With SevenNet-l3i5 (machine-learned potential), we obtain for the (101) surface of RhPb2 in I4/mcm (4.5 Å film) a surface energy of 0.48 J/m².